PBEsol+DMFT run on RuBaP (P4/nmm) finished: calculated band gap = 0.00 eV
HSE06 run on La2AsSb (P63/mmc), (11-20) surface, 6.6 Å film finished: calculated band gap = 0.43 eV